Simulation summary

Cs$_2$NiF$_4$ in I4/mmm by DFT (r2SCAN) => electron effective mass 8.04 m_0
SbGaCl$_6$ in R$\bar{3}$ by GLLB-SC => electron effective mass 0.78 m_0